{"compound": "Si27C18O45H54 supercell representing low-k OSG (SiCOH) with 2 terminal methyls per 3 Si", "system": "reaction Si-O + H2 → Si-H + H-O of one molecule with one Si-O bond, site selected as typical, Si–O distance 1.61 Å, first shell of 4 O for the attacked Si and 2 Si for the leaving O, Si–O–Si = 145°", "method": "r2SCAN+rVV10", "remark": "this method missed its lab check on reaction energies; the glass is a bond-switching model", "reaction energy (from the free gas and the empty glass, negative if favourable) [eV]": 1.29}
{"compound": "In-substituted 3C-SiC (F-43m) at a doping level of 1.8×10²¹ atoms/cm³ (3.7% of C lattice positions)", "system": "neutral dopants on a regular lattice, r2SCAN cell of the dopant-free crystal, SOC off", "method": "TASK on r2SCAN geometries", "remark": "not checked against measurements", "dopant scattering potential for holes (rms matrix element times cell volume, between states 0.83 Å⁻¹ apart and 0.26 eV from the band edge) [eV Å³]": 27}
{"compound": "monoclinic hafnium(IV) oxide", "space_group": "P2_1/c, no. 14", "system": "point defect P_O, on O bonded to 4 Hf at 2.20 Å on average, magnetization 1 μB per cell at charge +4 and 0 μB per cell at charge +3", "method": "hybrid DFT (HSE06)", "remark": "it has rearranged away from the named sites; one charge is never the lowest (negative U)", "mass-weighted displacement ΔQ between the charge states (+4/+3) [amu^½ Å]": 2.51, "largest displacement of an atom between the charge states (+4/+3) [Å]": 0.12}
{"compound": "gaseous SiEt2Cl⁺", "system": "singlet, cation of: chlorodiethylsilicon", "method": "ωB97X-D3(BJ)", "Hirshfeld charge on the Si atom [e]": 0.66, "Hirshfeld charge on each ethyl ligand [e]": 0.14, "Hirshfeld charge on the Cl atom [e]": 0.06}
{"compound": "amorphous SiO2 with 4.1 OH per nm²", "system": "MoCl5 adsorbed on a full inhibitor layer of 1,2,4-triazole (bound by triazole + OH* → C2H2N3* + H2O; 3.4 per nm²), 1.45 nm² cell", "method": "r2SCAN+rVV10", "remark": "not checked against measurements; one patch of a glass that a learned potential made; the slab has a lower form", "molecular adsorption energy (negative if bound) [eV]": -1.51}
{"compound": "a-GaZnO (Ga:Zn = 1:1)", "system": "O atom (bonded to 1 Ga and 2 Zn; 3.90 Å from the defect) at interstitial H (charge -1; as a hydroxyl; nearest metals Ga at 2.4 Å, Zn at 2.4 Å, Zn at 2.7 Å, Zn at 3.1 Å and Zn at 3.2 Å)", "method": "DFT (r2SCAN)", "remark": "not checked against measurements; a learned potential made the glass; metals trap two of the electrons, and in HSE06 such forms are almost never as stable as charge +1; includes a lasting rearrangement of the glass; without the cell's charged background, about 0.2 eV higher per unit of positive charge; with the core hole its sign may differ", "initial-state O 1s binding-energy shift (relative to its element's mean in the defect-free film) [eV]": 0.03, "initial-state O 1s binding-energy shift (relative to the same atom without the defect) [eV]": 0.04}
{"compound": "amorphous In-Ga-Zn oxide (In:Ga:Zn = 3:2:1)", "system": "Zn atom (bonded to 4 O; 3.99 Å from the defect) at an O vacancy holding two H (charge +2; as one H on metal and a hydroxyl; the missing O was bonded to 2 In and 1 Zn; nearest metals In at 1.9 Å, Zn at 2.3 Å, In at 2.6 Å, Ga at 2.9 Å and Ga at 3.3 Å)", "method": "HSE06 on r2SCAN geometries", "remark": "such values missed their lab check; a learned potential made the glass", "quadrupole coupling C_Q of ⁶⁷Zn [MHz]": 26.5}
{"compound": "amorphous In-Zn oxide (In:Zn = 1:1)", "system": "O atom (bonded to 2 In and 3 Zn; to 2 In and 2 Zn without the defect; 3.15 Å from the defect) at interstitial H (charge -1; as a hydroxyl; nearest metals Zn at 2.3 Å, In at 2.5 Å, In at 2.6 Å, In at 2.8 Å and In at 2.8 Å)", "method": "HSE06 on r2SCAN geometries", "remark": "such values missed their lab check; a learned potential made the glass; metals trap two of the electrons, and in HSE06 such forms are almost never as stable as charge +1; includes a lasting rearrangement of the glass", "quadrupole coupling C_Q of ¹⁷O [MHz]": -2.73}
{"compound": "solid Co(C8H12)(C9H7) (C8H12 has SMILES CC1=C(C)C(C)=C1C, C9H7 has SMILES c1cc[c-]2cccc2c1)", "system": "molecular crystal, space group P21, 2 formula units per primitive cell", "method": "r2SCAN-D4//rev-vdW-DF2", "remark": "the same calculation in rev-vdW-DF2 missed its lab check on differences between like compounds; melting and decomposition are ignored; this method overstates metal-organics' vapor pressures, on average over tenfold; a very soft mode may overstate the entropy and pressure", "log10 of the vapor pressure in Pa (25 °C)": 0.9, "log10 of the vapor pressure in Pa (75 °C)": 3.1, "log10 of the vapor pressure in Pa (125 °C)": 4.8, "sublimation temperature at a vapor pressure of 1 Torr [K]": 324}
{"compound": "Ru(0001) (clean surface)", "system": "reaction [C3H9OSi]* + Hf(NMe2)4 → NMe2* + [C3H9OSi]Hf(NMe2)3* (Hf(NMe2)4 = tetrakis(dimethylamido)hafnium) at a full inhibitor layer of methoxytrimethylsilane (bound by SiMe3(OMe) → SiC4H11O* + ½ H2; 2.5 per nm²), 1.57 nm² supercell", "method": "r2SCAN+rVV10", "remark": "not checked against measurements; from a constrained structure, not a true saddle", "transition-state energy (relative to the separated reactants) [eV]": 0.45, "activation barrier (from the adsorbed state) [eV]": 1.19}
{"compound": "ruthenium monoaluminide (RuAl)", "space_group": "Pm-3m, no. 221", "system": "point defect F_Al", "method": "DFT-PBEsol", "remark": "not checked against measurements", "formation energy relative to that of F's most stable site (extreme Ru-rich limit, where a native defect costs no energy) [eV]": 1.36, "formation energy relative to that of F's most stable site (extreme Al-rich limit, where a native defect costs no energy) [eV]": 3.63, "formation energy relative to that of F's most stable site (chemical potentials midway between their two extremes) [eV]": 2.50}
{"compound": "rutile TiO2 with 2 Ti replaced by Al and 1 oxygen vacancy in a supercell of 8 formula units", "system": "epitaxial (001) film at a biaxial strain of -1%, most stable of the arrangements tested, Cm phase, in the ideal rutile frame with a ≤ b", "method": "r2SCAN+rVV10", "remark": "this method missed its lab check; r2SCAN+rVV10 missed a lab check of how strain shifts anatase's soft mode; undoped rutile TiO2 comes out much too soft", "soft-mode frequency along a [cm-1]": 278, "soft-mode frequency along b [cm-1]": 278, "soft-mode frequency along c [cm-1]": 126, "soft-mode share of the ionic permittivity along a": 0.14, "soft-mode share of the ionic permittivity along b": 0.14, "soft-mode share of the ionic permittivity along c": 0.14}